DFT results

formula & symmetry & case & functional & result & experiment \\
\hline
InSnO$_{3}$ & P$\bar{3}$1m, No. 162 & - & r2SCAN & mass per unit volume 5.433 g/cm3; mean nearest-neighbour (NN) spacing 2.021 Å; a-axis length 5.490 Å; c-axis lattice parameter 6.592 Å; mean bond length between the In site and its 6 nearest neighbours 2.166 Å & - \\
HfCo$_{2}$NiGe$_{2}$ & P$\bar{4}$m2, No. 115 & - & PBEsol & mass per unit volume 10.03 g/cm3; mean nearest-neighbour (NN) spacing 2.433 Å; a-axis length 3.581 Å; c-axis lattice parameter 6.460 Å; mean bond length between the Co site and its 9 nearest neighbours 2.554 Å & - \\
MoCu3 & Fm-3m & - & r2SCAN & mass per unit volume 9.436 g/cm3; mean nearest-neighbour (NN) spacing 2.540 Å; a-axis length 5.865 Å; mean bond length between the Mo site and its 8 nearest neighbours 2.540 Å & - \\
SbAl$_{3}$N$_{4}$ & Cm, No. 8 & - & r2SCAN & mass per unit volume 3.737 g/cm3; mean nearest-neighbour (NN) spacing 1.839 Å; a-axis length 10.82 Å; length of lattice vector b 3.142 Å; c-axis lattice parameter 7.337 Å; β (conventional cell) 112.8 degrees & - \\
GeBi$_{2}$Te$_{4}$ & R$\bar{3}$m, No. 166 & R$\bar{3}$m-ordered, unlike-pair fraction 20% & r2SCAN+rVV10 & mass per unit volume 7.259 g/cm3; mean nearest-neighbour (NN) spacing 3.020 Å; a-axis length 4.320 Å; c-axis lattice parameter 85.02 Å & GeBi2Te4 (hexagonal, R-3m): density = 7.54 g/cm³ (experimental density) \\
MgCoPd$_{2}$B & P4/mmm, No. 123 & - & r2SCAN & mass per unit volume 7.777 g/cm3; mean nearest-neighbour (NN) spacing 2.154 Å; a-axis length 4.148 Å; c-axis lattice parameter 3.808 Å; mean bond length between the Pd site and its 2 nearest neighbours 2.074 Å & - \\
TlMgSbBr6 & P312 & - & PBEsol & mass per unit volume 4.515 g/cm3; mean nearest-neighbour (NN) spacing 2.752 Å; a-axis length 7.042 Å; c-axis lattice parameter 7.108 Å; mean bond length between the Mg site and its 6 nearest neighbours 2.672 Å & - \\
B$_{4}$AlP$_{3}$As$_{2}$ & Imm2, No. 44 & - & r2SCAN & mass per unit volume 3.691 g/cm3; mean nearest-neighbour (NN) spacing 2.024 Å; a-axis length 3.384 Å; length of lattice vector b 17.09 Å; c-axis lattice parameter 4.868 Å; mean bond length between the B site and its 4 nearest neighbours 2.047 Å & - \\
PbHg$_{2}$S$_{3}$ & P3m1, No. 156 & - & HSE06 & mass per unit volume 6.717 g/cm3; mean nearest-neighbour (NN) spacing 2.608 Å; a-axis length 4.229 Å; c-axis lattice parameter 11.25 Å; mean bond length between the Hg site and its 4 nearest neighbours 2.579 Å & - \\
Mn$_{3}$Pt$_{7}$ & C2/m, No. 12 & AFM stacking of FM (010) layers & r2SCAN & mass per unit volume 16.95 g/cm3; mean nearest-neighbour (NN) spacing 2.738 Å & - \\
ZrTi$_{3}$Se$_{8}$ & R$\bar{3}$m, No. 166 & - & r2SCAN+D3(BJ) & mass per unit volume 5.120 g/cm3; mean nearest-neighbour (NN) spacing 2.569 Å; a-axis length 7.201 Å; c-axis lattice parameter 18.78 Å; mean bond length between the Se site and its 3 nearest neighbours 2.584 Å & - \\
Sr$_{2}$Pt$_{3}$LiAs$_{4}$ & P$\bar{4}$m2, No. 115 & - & r2SCAN & mass per unit volume 8.839 g/cm3; mean nearest-neighbour (NN) spacing 2.702 Å; a-axis length 4.443 Å; c-axis lattice parameter 10.15 Å; first-shell ⟨d⟩ at the As site 2.560 Å & - \\